Simulation summary

Crystal	System	Theory	Remark	log10 of the net rate per site in s⁻¹ at 150 °C, ignoring competing reactions	log10 of the net rate per site in s⁻¹ at 250 °C, ignoring competing reactions	log10 of the net rate per site in s⁻¹ at 350 °C, ignoring competing reactions
bare TiN(100) surface	reaction Ru(EtCp)2 → C14H17Ru* + H* (by C-H scission, on the surface's metal atoms; Ru(EtCp)2 = bis(ethylcyclopentadienyl)ruthenium) at a full inhibitor layer of 2,2,6,6-tetramethyl-3,5-heptanedione (enol) (bound by Hthd → C11H19O2* + ½ H2; 1.7 per nm²), less one molecule per cell,, surface cell area 1.78 nm², p = 10 Pa	transition-state theory on rev-vdW-DF2//r2SCAN+rVV10	not checked against measurements; a higher saddle may lie on the way; assumes that the H is carried off; no saddle was found; other bonds change too; the products lie above the transition state; with estimated vibrations	-0.5	-0.6	-0.6